DFT results

Task: estimate the PBEsol+DMFT result for the (10-11) face of Cu<sub>2</sub>PdTi<sub>2</sub>Zn<sub>2</sub> (R-3m) (7.2-Å-thick slab).
Answer: highest long-lived on-site d-electron moment in the paramagnetic (PM) phase 0.401 μ_B, max. instantaneous d moment 1.761 μ_B and mass enhancement factor 1.274

Q: What does TPSSh give for As<sub>3</sub>In<sub>6</sub>P<sub>2</sub>Sb (P-4m2)?
A: The calculated maximum bandgap in the neighbourhood of the Fermi energy is 0.279 eV and the calculated HOMO-LUMO gap is 0.279 eV.

Q: What does PET-MAD-S 1.6 (machine-learned potential) give for TaNb3C2 (Pmn21) (remark: without LO-TO splitting)?
A: The highest Γ-point phonon frequency is 623 cm⁻¹.

Task: estimate the PBEsol result for the neutral cadmium vacancy (next to 2 Se and 2 Te) in Cd<sub>2</sub>Mg<sub>2</sub>SeTe<sub>3</sub> (Pmm2) (32-atom supercell, referenced to the pure elements).
Answer: defect formation energy 2.98 eV

Q: What does PBEsol give for a silver substitutional on zinc (site 1 of 3) in AlAu<sub>3</sub>Ca<sub>2</sub>Zn<sub>4</sub> (C222) (on 1 of 12 sublattice sites)?
A: The cell parameter a is 5.750 Å, the lattice parameter b is 5.792 Å, the cell length c is 11.56 Å, the mean dopant-site bond length (CN = 8) is 2.796 Å and the relative change in volume per atom is 0.662 %.

Task: estimate the MS-B86bl result for an aluminum substitutional on gallium in GaSiSr (P-6m2) (on 1 of 8 sublattice sites).
Answer: density of electronic states g(E) within roughly 0.4 eV on either side of the Fermi level 0.354 states/eV per atom

Task: estimate the RS-DDH result for C<sub>4</sub>Cs<sub>3</sub>O<sub>4</sub>Rb (Amm2).
Answer: calculated E<sub>g</sub> 4.73 eV

Q: What does r2SCAN+rVV10 give for neutral antisite nickel on the phosphorus sublattice in HfNiP (Pnma) (24-atom supercell)?
A: The density of electronic states g(E) within roughly 0.4 eV on either side of the Fermi level is 0.492 states/eV per atom.